Formula; Space group; Theory; max. atomic moment [Bohr magnetons]; Magnetization [T]; Fermi-level spin polarization magnitude [%]; Energy by which FM order is favored over the best competing order [meV per magnetic atom]
Ag2P3O9; P63/mcm, hexagonal; r²SCAN; 0.29; 0.06; 96; 13